Computed values

Crystal; Space group; System; Theory; Tensile surface stress τ averaged over in-plane directions [N/m]
Ti3Sn; Cmcm; (110) surface, ending in Ti over Sn; DFT (r2SCAN); 1.3
Sr2Ga2O5; Pbca; (010) surface, ending in Sr over half a plane of Sr and O; DFT (r2SCAN); -0.2
Ir₆Sn₅B₂; P6̄2m, No. 189; (101̄0) face, outermost layer Sn, subsurface Sn and 2 Ir; DFT (r2SCAN); 0.3
ordered Ba₀.₂₅Sr₀.₇₅O; Cmmm, No. 65; (130) face, outermost layer half a plane of BaSr, subsurface O; DFT (r2SCAN); 0.6
Nb3P; I-4; (110) surface, ending in Nb over Nb, Nb and P; DFT (r2SCAN); 1.5
ZrMnP; Pnma, No. 62; (001) face, outermost layer Mn, subsurface P; DFT (r2SCAN); 0.7
Ti₆N; P3̄1m, No. 162; (101̄0) face, outermost layer 2 Ti, subsurface Ti₂N; DFT (r2SCAN); 2.9
In₄Se₃ (tetraindium triselenide); Pnnm, No. 58; (010) face, outermost layer InSe, subsurface In and Se; r2SCAN+rVV10; 0.3
Zr₈CN₂; C2/m, No. 12; (001) face, outermost layer Zr₄N, subsurface C; DFT (r2SCAN); 1.5
ScRh₂Ge; I4/mmm, No. 139; (001) face, outermost layer half a plane of Rh, subsurface ScGe; DFT (r2SCAN); 1.1
CoInTiS₃; P2₁/m, No. 11; (101̄) face, outermost layer In, subsurface S; DFT (r2SCAN); -0.1
Sc4IrCu2Al; R-3m; (01-12) surface, ending in Cu over Sc; DFT (r2SCAN); 2.2
La₅NiGa₂; Pbam, No. 55; (100) face, outermost layer La, subsurface La and Ga; DFT (r2SCAN); 1.1
HgGeSe; Pmn21; (010) surface, ending in Hg over Ge; r2SCAN+rVV10; 0.2
La2MgPd2; P4/mbm; (201) surface, ending in Pd over La; DFT (r2SCAN); 0.5
GeNTe; C2/m; (11-1) surface, ending in Te over Ge; r2SCAN+rVV10; 0.2
CaZn5; P6/mmm; (10-11) surface, ending in half a plane of Zn over Zn and CaZn2; DFT (r2SCAN); 0.8
Ag₂HgGeTe₃S; Cm, No. 8; (010) face, outermost layer Te, subsurface Ag; r2SCAN+rVV10; 0.3
SbSiSe₃; R3̄, No. 148; (101̄4) face, outermost layer Se, subsurface Se, Sb and Si; r2SCAN+rVV10; 0.4
ordered Mg₀.₅Hg₀.₅S; P3m1, No. 156; (112̄0) face, outermost layer MgHgS₂, subsurface MgHgS₂; DFT (r2SCAN); 0.2
Sr₃Ir₄In₄; I4̄3m, No. 217; (100) face, outermost layer 2 In, subsurface 2 Ir; DFT (r2SCAN); 0.4
L21 Co₂NbAl; -; (100) face, outermost layer half a plane of Co, subsurface NbAl; DFT (r2SCAN); 2.7
BaMg₅Bi₄; P3̄m1, No. 164; (0001) face, outermost layer half a plane of Mg, subsurface Bi; r2SCAN+rVV10; -0.9
LaOs2B2; Fddd; (001) surface, ending in Os over LaB2; DFT (r2SCAN); 0.9
La5Tl3; I4/mcm; (101) surface, ending in La over Tl; DFT (r2SCAN); 0.3
chalcopyrite In₀.₅Ga₀.₅As; -; (101) face, outermost layer half a plane of As, subsurface In; r2SCAN+rVV10; 1.6
ZnBeSe2; Pna21; (010) surface, ending in Se over ZnBe, pattern: 2 of 2 that end so; DFT (r2SCAN); 0.2
NbTe₄ (niobium tetratelluride); P4/mcc, No. 124; (210) face, outermost layer Te, subsurface Te, half a plane of Te and Te; r2SCAN+rVV10; 0.2
α′-Ag₃In; Pm3̄m, No. 221; (110) face, outermost layer half a plane of Ag, subsurface AgIn; DFT (r2SCAN); 1.3
ordered GeTe₀.₅Se₀.₅; R3̄m, No. 166; (101̄1) face, outermost layer half a plane of Se, subsurface Ge; DFT (r2SCAN); 0.1
NaCl-type ytterbium monosulfide; -; (110) face, outermost layer half a plane of YbS, subsurface YbS; DFT (r2SCAN); 0.4
Nb3B3C; Cmcm; (110) surface, ending in Nb over Nb and C; DFT (r2SCAN); 1.4